Simulation summary

[DFT-PBEsol] YZnPO (R-3m), under +2.25% shear between [1-100] and [11-20] (remark: without LO-TO splitting): highest phonon wavenumber at q = 0 (without LO–TO splitting) = 459 cm-1
[MACE-MPA-0 (machine-learned potential)] Re6AlGe (Pm-3): formation energy per atom = 0.21 eV atom⁻¹